We ran r2SCAN on BiNbSe in No. 12 and found that its elastic constant (C44) is 31.4 GPa, its elastic constant (C55) is 34.1 GPa, its elastic constant (C66) is 30.7 GPa, its elastic constant (C15) is 2.0 GPa, its elastic constant (C25) is 3.8 GPa and its elastic constant (C35) is 9.4 GPa. When Ti3Cu4In in P4/mmm is calculated with r2SCAN, the resistivity times mean free path along worst axis is 21.9 ×10⁻¹⁶ Ω m² and the spin polarisation of current is -29 %. We ran r2SCAN on ErSi in No. 63 and found that its field gradient Vzz (Si) is -2.70 ×10²¹ V/m² and its field gradient's asymmetry (Si) is 0.61. We ran r2SCAN on Y3Ni2Ge2 in No. 71 and found that its interband ε2 (3 eV) is 9.2 and its interband ε2 (5 eV) is 7.9.